Task: estimate the r²SCAN on r²SCAN+rVV10 geometries result for intact adsorbed CF3COOH on Ru(0001), with a quarter layer of O in hcp hollows (2×2) (coverage 0.99 per nm²).
Answer: work function with the adsorbate 5.25 eV